Within HSE06 ΔSCF, an N atom (bonded to 2 Si at 1.62 Å with an angle of 128°; 3.5 Å from the defect's centre; 3.7 Å into the amorphous Si3N4 from the interface) at an N vacancy (charge -1; 5.8 Å into the amorphous Si3N4 from the interface) in a stack of SiO2 on Si3N4 (remark: atoms' shifts narrowly missed their lab check; one small model of the interface) is found to have a ΔBE(N 1s) vs. the interior mean of defect-free amorphous Si3N4 of -2.80 eV.